Crystal & Space group & Theory & Remark & Mixing enthalpy with respect to P63/mmc HfRe$_{2}$ and P63/mmc ZrRe$_{2}$ [meV atom⁻¹] \\
\hline
hexagonal ordered Hf$_{0.5}$Zr$_{0.5}$Re$_{2}$ & P6$_{3}$mc, hexagonal & AM05 & doubtful: it includes the strain energy of another functional's geometry & 0.030 \\